DFT results

Ba2CInSr (space group P4/mmm, tetragonal) by r2SCAN -> density of states within about 0.2 eV of the Fermi level 1.582 states/eV per atom, Drude plasma energy (mean over directions) 3.879 eV, Drude plasma energy (in the basal plane) 4.196 eV, Drude plasma energy (along c) 3.152 eV, resistivity times mean free path, ρλ (mean over directions) 12.38 10⁻¹⁶ Ω m², resistivity times mean free path, ρλ (in the basal plane) 12.44 10⁻¹⁶ Ω m²
InLaN4Sc2 (space group P4/mmm, tetragonal) by PET-MAD-S 1.6 (machine-learned potential) -> elastic constant C44 105.9 GPa, Poisson's ratio (Hill average) 0.249, longitudinal speed of sound in a polycrystal 6.994 km/s, transverse speed of sound in a polycrystal 4.041 km/s, elastic Debye temperature 558.1 K
Al2BaBi2O7 (space group R32, rhombohedral), -0.75% biaxial strain in the (0001) plane by PBEsol -> volume 17.4 Å³/atom
La2O6SrTi (space group C2/m, monoclinic) by MACE-MPA-0 (machine-learned potential) -> lowest optical phonon at the zone centre (negative if imaginary) -62.59 cm⁻¹
MoSiW (space group Pmmn, orthorhombic) by SCAN -> density of states within about 0.2 eV of the Fermi level 0.410 states/eV per atom
HfPdZr2 (space group P4/mmm, tetragonal) by PBEsol -> bulk modulus 126 GPa
BaSiP2O8 (space group C2/m), -3% uniaxial strain along [010], other dimensions held by r2SCAN -> mean distance to the nearest neighbour 1.642 Å, shortest distance from Ba to its first shell of neighbours 2.747 Å, longest distance from Ba to its first shell of neighbours 2.918 Å
AlBiSe (space group P21/m) by HSE06+D3(BJ) -> calculated band gap 0.75 eV